Formula  Space group  System  Functional  Result
VNbTa2C3  No. 160  -  MACE-MPA-0 (machine-learned potential)  lowest optical-branch frequency at the BZ center (negative for an imaginary mode) 77.13 1/cm
Zr2CN  No. 123  +0.75% uniaxial strain along [100]  PBEsol  lowest optical-branch frequency at the BZ center (negative for an imaginary mode) 214.2 1/cm
hexagonal Na3P  P63/mmc  on the lattice of Na3As  SevenNet-0 (machine-learned potential)  lowest optical-branch frequency at the BZ center (negative for an imaginary mode) 76.87 1/cm
TaHf2ScO8  No. 82  -  PBEsol  lowest optical-branch frequency at the BZ center (negative for an imaginary mode) 74.10 1/cm; average high-frequency dielectric constant 5.359; isotropically averaged refractive index n(λ → ∞) 2.315; optical birefringence (extraordinary minus ordinary) -0.111